## C10H5ClS3 in P-1
BEEF-vdW results
remark: doubtful: it includes the strain energy of another functional's geometry
energy of formation: 0.0 eV per atom

## AuAg₂Sn₄ in C2/m
vdW-DF2 results
density of states within about 0.2 eV of the Fermi level: 0.391 states/eV per atom

## Hf₄Fe₃Rh in P4/mmm
r²SCAN results
remark: doubtful
spin polarisation near the Fermi level: 39.98 %

## Ti₇Mo in P4/mmm
SevenNet-0 (machine-learned potential) results
remark: doubtful: it relaxed to a cell whose proportions differ from the given one's by over 8%
energy of formation: -0.1 eV per atom

## PdCoNiSi₆ in Imm2
PBEsol results
energy of formation: -0.5 eV per atom

## C₈H₇SbO₂ in P2₁
LDA results
calculated smallest direct gap: 2.012 eV

## C₃H₂₀Cl₂N₂O₅Pt in P1̄, 1 GPa
LDA results
calculated smallest direct gap: 1.942 eV

## Ni₃Cd₄ in R3̄m
optB88-vdW results
density of states within about 0.2 eV of the Fermi level: 0.528 states/eV per atom

## Ta₄VMn₅ in P4/mmm, biaxially strained by +2% in the (001) plane
r²SCAN results
strain normal to the (001) plane: -0.943 %

## Al₃InS₄F₄ in P3m1
HSE06+D3 results
calculated band gap: 4.7 eV

## PbGe₂SeTe₂ in I4/mmm
SOGGA11 results
remark: doubtful: it includes the strain energy of another functional's geometry
energy of formation: -0.2 eV per atom

## Ta₅Mo₃N₈ in Amm2
PBEsol results
calculated band gap: 0.0 eV